First-principles data

When V5Mo2Ir (I4/mmm) is calculated with DFT-r2SCAN, the volume is 13.8 Å³/atom.
When HfPt12Sn3 (P4/mmm) is calculated with DFT-r2SCAN, the mean Bader basin volume (Hf) is 11.2 Å³, the mean Bader basin volume (Pt) is 17.3 Å³ and the mean Bader basin volume (Sn) is 13.7 Å³.
We ran DFT-r2SCAN on ThIn (Pbcm) and found that its mean Bader basin volume (Th) is 28.5 Å³ and its mean Bader basin volume (In) is 30.5 Å³.
We ran DFT-r2SCAN on ScZr (Pnma) and found that its mean Bader charge (Sc) is 1.09 e and its mean Bader charge (Zr) is -1.09 e.
We ran DFT-r2SCAN on AcURu2 (R-3m) and found that its sizes of spin moments (with spin-orbit coupling, U) is 0.52 μB, its sizes of spin moments (with spin-orbit coupling, Ru) is 0.12 μB and its net spin moment (with spin-orbit coupling) is 0.54 μB per formula unit.
When ThMn12 (I-4m2) is calculated with DFT-r2SCAN, the shear modulus is 56.4 GPa, the Young's modulus is 132 GPa, the Poisson ratio is 0.17, the density is 7.00 g/cm³, the hydrostatic bulk modulus is 67.4 GPa and the universal anisotropy index is 0.40.
We ran r²SCAN+rVV10 on BiScIn2S6 (P21/m) and found that its shear modulus is 18.6 GPa, its Young's modulus is 47.9 GPa, its Poisson ratio is 0.28, its density is 4.54 g/cm³, its hydrostatic bulk modulus is 36.0 GPa and its universal anisotropy index is 0.78.
When VNi8B2 (C2/m) is calculated with DFT-r2SCAN, the energy of formation is -0.19 eV/atom.
When Hf6BP2 (P-62m) is calculated with DFT-r2SCAN (remark: metallic, and in good metals electrons carry most of the heat), the bulk over shear modulus is 1.52, the longitudinal sound speed is 4.95 km/s, the transverse sound speed is 2.93 km/s, the mean sound speed is 3.24 km/s, the Debye temperature is 375 K and the minimum lattice thermal conductivity is 0.91 W/(m K).
When Mg5PdAg2 (Pbam) is calculated with DFT-r2SCAN, the mean Bader charge (Mg) is 1.47 e, the mean Bader charge (Pd) is -2.83 e and the mean Bader charge (Ag) is -2.26 e.
We ran DFT-r2SCAN on Ti4PdAu (P4/mmm) and found that its states at the Fermi level is 0.61 per eV per atom.
When YSc2Te4 (C2/m) is calculated with r²SCAN+rVV10, the states at Fermi level with spin-orbit coupling is 0.51 per eV per atom.
We ran DFT-HSE06 on SrLaCuTeSe2 (Cmcm) and found that its calculated band gap is 1.75 eV.
When Ho4O4(BO3)Cl (P21/c) is calculated with DFT-r2SCAN, the quadrupole coupling size (Cl) is 6.76 MHz and the highest NQR line (Cl) is 3.43 MHz.
When Tm2RuB6 (Pbam) is calculated with DFT-r2SCAN, the elastic constant (C44) is 196 GPa, the elastic constant (C55) is 200 GPa and the elastic constant (C66) is 226 GPa.
We ran DFT-r2SCAN on CrRh5Cu2 (I4/mmm) and found that its states at the Fermi level per eV per atom of its element (Cr 3d) is 0.85, its states at the Fermi level per eV per atom of its element (Rh 4d) is 0.92 and its states at the Fermi level per eV per atom of its element (Cu 3d) is 0.31.
When Sr4CdZn (P4/mmm) is calculated with DFT-r2SCAN, the energy of formation is -0.18 eV/atom.
When AuIn5Te8 (C2) is calculated with r²SCAN+rVV10, the mean electron mass is 0.14 m_e.
We ran DFT-HSE06 on Nd4S3Br6 (C2/c) (remark: 4f levels left out) and found that its calculated least direct gap is 3.74 eV.
We ran DFT-r2SCAN on IrAu2Sn6 (Immm) and found that its width of hyperbolic range is 0.00 eV and its mean interband ε2 from 800 to 2500 nm is 38.
When Sr6Ca2Co3Fe5O24 (P2) is calculated with r²SCAN+U, the volume is 11.3 Å³/atom.
We ran DFT-r2SCAN on La4O3Br4 (Pmm2) and found that its electron mass (along a) is 1.1 m_e, its electron mass (along b) is 1.9 m_e and its electron mass (along c) is 2.0 m_e.
We ran DFT-r2SCAN on Hf2WRu5B2 (P4/mbm) and found that its states at Fermi level with spin-orbit coupling is 0.17 per eV per atom and its cohesive energy with spin-orbit coupling is 6.90 eV/atom.
We ran DFT-HSE06 on Li6CrO5Br (I-4m2) and found that its calculated least direct gap is 2.46 eV.
When SrRhAgP (P4/nmm) is calculated with DFT-r2SCAN, the volume is 21.4 Å³/atom.
We ran r²SCAN+rVV10 shifted to the HSE06 gap on SrP4 (P2_1/c) and found that its calculated onset above band gap is 0.74 eV, its onset of direct absorption at 10 per μm is 2.37 eV, its direct absorption at 589 nm is 6.8 per μm and its efficiency of an ideal solar cell 0.5 μm thick by direct absorption is 13.8 %.
We ran r²SCAN+rVV10 on BaSn2GeBr8 (P2/m) and found that its volume is 34.9 Å³/atom.
We ran DFT-r2SCAN on Sc2MoNi9 (P4/mmm) and found that its volume is 12.1 Å³/atom.
When Rb2GeO3 (P2_1/c) is calculated with DFT-r2SCAN, the electron mass (along b) is 0.43 m_e, the electron mass (at 20° from [101]) is 0.44 m_e and the electron mass (at 26° from a) is 0.46 m_e.
We ran DFT-r2SCAN on Fe2Pu3N6 (I4/mmm) and found that its sizes of spin moments (with spin-orbit coupling, Fe) is 1.71 μB, its sizes of spin moments (with spin-orbit coupling, Pu) is 3.76 μB and its net spin moment (with spin-orbit coupling) is 0.17 μB per formula unit.
We ran r²SCAN+rVV10 on IOF3 (P212121) and found that its gap slope with pressure is -59.8 meV/GPa, its calculated gap slope with log volume is 1.07 eV, its calculated least direct gap slope with log volume is 0.60 eV and its hydrostatic bulk modulus is 17.8 GPa.
We ran DFT-r2SCAN on FePdAu (C2/m) and found that its volume is 15.2 Å³/atom.